[rev-vdW-DF2//r²SCAN+rVV10] amorphous SiO2 with a methylated surface, used as a model of SiOCH, having 2.8 Si-CH3 and 1.4 OH per square nanometer, reaction O-H* + Mo(cht)(CO)3 → O-Mo(CO)3(cht·H)* (Mo(cht)(CO)3 = tricarbonyl(cycloheptatriene)molybdenum), A = 1.45 nm² per cell (remark: r2SCAN+rVV10 missed its lab check on barriers; a lower path may exist; a structure isn't fully relaxed; one patch of a glass that a learned potential made; the slab may have a lower form): activation energy E_a referenced to the adsorbed state = 0.88 eV, transition-state energy relative to the separated reactants = 0.16 eV